First-principles data

Compound & Space group & Case & Method & a-axis ρ₀λ figure of merit in the constant-mean-free-path approximation [×10⁻¹⁶ Ω m²] & (ρ₀λ)_c, constant mean free path [×10⁻¹⁶ Ω m²] & Resistivity-mean free path product ρλ in the constant-λ approximation (from the orientationally averaged conductivity) [×10⁻¹⁶ Ω m²] \\
\hline
PdCoP & #129 & r2SCAN structure & LAK & 32.4 & 32.6 & 32.5 \\